First-principles data

Crystal, Symmetry, Method, Remark, net spin moment [Bohr magnetons per atom]
AuFeI4, #82, r2SCAN, not the ground state, 0.83